Calculated properties

Within HSE06, interstitial O near the interface of amorphous HfO2 on amorphous SiO2 (6.0 Å into the amorphous HfO2 from interface 1, bonded to 2 O at charge +2, bonded to 3 Hf at charge -2) (remark: one site in one model; shallow levels aren't counted; includes a wider rearrangement of the stack; the defect moves or rebonds away from this site; its depth differs with its charge) is found to have a stable charge state at the a-HfO2 VBM of 2 e and a charge state of lowest formation energy at the conduction band minimum of amorphous HfO2 of -2 e.